First-principles data

antiperovskite Sc3AlC by HSE06 -> V/N 18.2 Å^3/atom
BaSrS2O8 [#148] by vdW-DF-cx -> wavenumber of the lowest-lying optical phonon at the Brillouin zone centre (negative if imaginary) 65.57 cm^-1
CaSnTeO6 [#149] by optPBE-vdW -> V/N 13.9 Å^3/atom
SrCaNBr [#164] by LDA -> V/N 21.0 Å^3/atom